Task: estimate the DFT (PBEsol) result for Na$_{2}$AuPO$_{4}$ (I-42m, #121).
Answer: atomic volume 13.7 A^3/atom

Q: What does DFT (PBEsol) give for intermetallic NbCdGa$_{2}$ (P4/mmm, #123)?
A: The atomic volume is 16.7 A^3/atom.